{"compound": "ZnSe", "space_group": "P4_2/mnm", "method": "PBEsol+D3(BJ)", "calculated min. direct gap [eV]": 1.500, "experimental value": "ZnSe (F-43m): band gap 2.8 eV (0 K)"}